monoclinic HfO2 (P21/c), C on O's site next to Si on Hf's site, on the O site with 4 Hf neighbours at a mean 2.20 Å, net spin 1 μB at charge -1 and 0 μB at charge -2
functional: r²SCAN + one-dimensional multiphonon theory with HSE06 coupling
remark: one charge is never the lowest (negative U); the host also self-traps holes; other routes probably dominate; such values missed their lab check badly, and real capture can be far faster
direct multiphonon capture cross-section at 300 K (hole capture at charge -2): 8.3e-23 cm²

diamond (C), Au_C defect, charge +2, spin 1/2, about C3v symmetry, nucleus: C with 3 C at 1.50 Å and 1 Au at 1.89 Å, with the most spin
functional: DD-PBE0 on HSE06 geometries
isotropic ¹³C hyperfine coupling a: 59.1 MHz
axial ¹³C hyperfine coupling b (A∥ = a + 2b): 50.5 MHz
net spin on the atom (in its Voronoi cell): 0.398 electrons